Computed values

Compound, System, Method, Remark, Result
the reaction SiHOC(CH3)(CHC(CH3)(O))* → SiOC(CH3)(CHC(CH3)(O))* + H* on Ni/Si-terminated NiSi(010) (axes b < a < c), -, harmonic transition-state theory on r2SCAN+rVV10//rev-vdW-DF2, the same calculation in rev-vdW-DF2 missed its lab check on barriers, "log10 of the rate constant of the forward reaction in s⁻¹ at 200 °C 8.3; log10 of the rate constant of the forward reaction in s⁻¹ at 300 °C 9.2; log10 of the rate constant of the forward reaction in s⁻¹ at 400 °C 9.8; log10(k_rev/s⁻¹) at 300 °C, per site at unit coverages 6.5"
AlCl3(a) → AlCl2(a) + Cl(a) on the Mo(111) facet, -, harmonic transition-state theory on RPBE//rev-vdW-DF2, it probably has a faster way to split, "log10 of the rate constant of the forward reaction in s⁻¹ at 200 °C 8.5; log10 of the rate constant of the forward reaction in s⁻¹ at 300 °C 9.2; log10 of the rate constant of the forward reaction in s⁻¹ at 400 °C 9.7; log10(k_rev/s⁻¹) at 300 °C, per site at unit coverages 7.2; log10 of the reactive uptake coefficient per gas-surface collision at T = 300 °C 0.0"
reaction SiH4* + Cl* → SiH3* + HCl* on Si-terminated C54-TiSi2(111) precovered with 10.3 Cl per nm², A = 1.36 nm², harmonic transition-state theory on r2SCAN+rVV10//rev-vdW-DF2, "the same calculation in rev-vdW-DF2 missed its lab check on clean surfaces' barriers; the surface itself rearranges; the layer rearranges into a lower form than its reference; the layer has a lower arrangement that the search missed; the layer rearranges into a higher form than its reference, and a lower one may exist; may include a further rebuilding of the surface; a lower path may have been missed; only an estimate, as no saddle converged", "log10 k_fwd (s⁻¹ per site, unit coverages) at 200 °C -15.5; log10 k_fwd (s⁻¹ per site, unit coverages) at 300 °C -11.0; log10 k_fwd (s⁻¹ per site, unit coverages) at 400 °C -7.8"
NHN(a) → N2(a) + H(a) on the Cu(111) facet, -, harmonic transition-state theory on optB88-vdW//rev-vdW-DF2, the same calculation in rev-vdW-DF2 missed its lab check on barriers; the saddle is mainly another motion than the bond's breaking, "log10 of the rate constant of the forward reaction in s⁻¹ at 200 °C 9.4; log10 of the rate constant of the forward reaction in s⁻¹ at 300 °C 10.2; log10 of the rate constant of the forward reaction in s⁻¹ at 400 °C 10.7; log10(k_rev/s⁻¹) at 300 °C, per site at unit coverages -6.5"